hexagonal Co2Ge in #194 / HSE06 hybrid DFT / DOS near E_F (about ±0.2 eV) 0.431 states/eV per atom
ZnPdPtSc in #119 / HSE06 hybrid DFT / DOS near E_F (about ±0.2 eV) 0.279 states/eV per atom / ⟨v_F⟩ 7.591 10⁵ m/s
HfZr3CN3 in #107 / SG4 / DOS near E_F (about ±0.2 eV) 0.277 states/eV per atom
BiSnAg4 in #123 / DFT (PBEsol) / DOS near E_F (about ±0.2 eV) 0.368 states/eV per atom / second-order elastic constant C11 68.02 GPa / second-order elastic constant C12 106.8 GPa / second-order elastic constant C13 83.18 GPa / second-order elastic constant C33 95.64 GPa / second-order elastic constant C44 25.74 GPa